We ran r2SCAN on the TiHfLa3LiO9 (11-4) surface (P1, no. 1) and found that its surface energy per unit area is 1.18 J/m².

When Ti4O3N (Pm-3m) is calculated with r2SCAN, the shear modulus G is 111 GPa and the Young's modulus of elasticity is 287 GPa.

We ran r²SCAN+rVV10 on CoSrSb2S5 (P212121, no. 19) and found that its calculated E_g is 0.58 eV.

When TiU2C2 (C2/m, no. 12) is calculated with r2SCAN, the largest atom-resolved magnetic moment is 0.94 μB, the μ_0M_s is 0.10 T, the absolute value of the spin polarization at E_F is 8 % and the magnetic energy difference ΔE = E_other − E_FM (lowest-energy other order) is -4 meV per magnetic atom.

We ran r²SCAN+U on CuFeNbO6 (P42nm) (remark: the magnetic order is undecided) and found that its largest atom-resolved magnetic moment is 3.84 μB, its μ_0M_s is 0.00 T, its absolute value of the spin polarization at E_F is 0.00 % and its magnetic energy difference ΔE = E_other − E_FM (lowest-energy other order) is -2 meV per magnetic atom.

We ran HSE06 on LiNO3 (P4332, no. 212) and found that its calculated minimum direct energy gap is 5.92 eV.

When SnIrNiMnV4 (Pmmm, no. 47) is calculated with r2SCAN, the largest atom-resolved magnetic moment is 3.19 μB, the μ_0M_s is 0.21 T and the absolute value of the spin polarization at E_F is 61 %.

We ran r²SCAN+rVV10 on Rb7Li5Cd3Mn2Fe2S14 (Cm) and found that its magnetic moment per atom is 0.00 μB per atom.

We ran r2SCAN on the TmB12C2 (110) surface (Imma, no. 74) and found that its WF is 4.43 eV.

When SnVAs2 (C2/m, no. 12) is calculated with r²SCAN+rVV10, the ΔE_f is -0.19 eV atom⁻¹.

We ran r²SCAN+rVV10 on Rh2Sb2Se5 (Cm, no. 8) (spin-restricted) and found that its ΔE_f is -0.25 eV atom⁻¹.

We ran r2SCAN on Co13Lu3B2 (Cmmm, no. 65) (remark: the magnetic order is undecided) and found that its largest atom-resolved magnetic moment is 1.91 μB, its μ_0M_s is 0.00 T, its absolute value of the spin polarization at E_F is 0.00 % and its magnetic energy difference ΔE = E_other − E_FM (lowest-energy other order) is -3 meV per magnetic atom.

We ran r2SCAN on KW4O12 (Im-3m) and found that its magnetic moment per atom is 0.00 μB per atom.

We ran r²SCAN+U on Mo2MgO4 (Fd-3m, no. 227) and found that its crystal density is 5.49 g/cm³ and its E_hull (compound itself excluded from the hull) is -4 meV/atom.

We ran r2SCAN on the IrGa2O6 (0001) surface (P312, no. 149) and found that its WF is 7.52 eV.

We ran r2SCAN on Bi2Ca2O2Se3 (C2/m, no. 12) and found that its magnetic moment per atom is 0.00 μB per atom.

We ran r²SCAN+DMFT at 600 K with a fixed double counting on LiZr2Co4Pd2In3 (Immm) (double counting: fixed, bands: r2scan, kelvin: 600) and found that its magnetic-ion contribution to the states at the poorer edge of the DMFT gap (0 if there is no gap or a wide band sets it) is 0.00 %.

We ran HSE06 on Mg2Sb2O7 (P-1, no. 2) and found that its calculated minimum direct energy gap is 3.23 eV.

We ran r2SCAN on AuNi2 (P4/nmm, no. 129) (remark: the magnetic order is undecided) and found that its magnetic moment per atom is 0.00 μB per atom.

When TiGaSc2O6 (Pbcm, no. 57) is calculated with r²SCAN+U, the largest atom-resolved magnetic moment is 0.57 μB, the μ_0M_s is 0.00 T and the magnetic energy difference ΔE = E_other − E_FM (lowest-energy other order) is -130 meV per magnetic atom.

When Cu2MgO4 (Imma) is calculated with r²SCAN+U, the largest atom-resolved magnetic moment is 0.99 μB, the μ_0M_s is 0.66 T, the absolute value of the spin polarization at E_F is 21 % and the magnetic energy difference ΔE = E_other − E_FM (lowest-energy other order) is 23 meV per magnetic atom.

We ran r2SCAN on Na3Si2NH4F20 (P1, no. 1) and found that its crystal density is 2.40 g/cm³ and its crystal binding energy relative to isolated atoms is 3.79 eV atom⁻¹.

We ran r²SCAN+U on MoFeO3 (R-3, no. 148) and found that its shear modulus G is 75 GPa and its Young's modulus of elasticity is 201 GPa.

We ran r2SCAN on TaFe3 (P4/mmm) and found that its mean atomic volume is 13.1 Å³/atom.

When In2SiS5 (P21/c, no. 14) is calculated with r²SCAN+rVV10, the magnetic moment per atom is 0.00 μB per atom.

We ran r²SCAN+rVV10 on Cr2Y2S5 (R-3m, no. 166) and found that its ΔE_f is -1.63 eV atom⁻¹.

When OsCrSr2O6 (R-3, no. 148) is calculated with r²SCANh, the E_g (r2SCANh) is 2.01 eV and the r²SCANh direct–fundamental gap difference is 0.52 eV.

When the Ag4Ti (310) surface (I4/m, no. 87) is calculated with r2SCAN, the WF is 4.16 eV.

When MgSO3·5H2O (P1, no. 1) is calculated with HSE06, the calculated minimum direct energy gap is 6.69 eV.

When HfZn4N4 (C2/m, no. 12) is calculated with r2SCAN, the mean atomic volume is 11.7 Å³/atom.

When MoSnN (P321, no. 150) is calculated with r²SCAN+rVV10, the mean atomic volume is 19.4 Å³/atom.

We ran r²SCAN+U on MoCu2O5 (P-1, no. 2) and found that its shear modulus G is 36 GPa and its Young's modulus of elasticity is 91 GPa.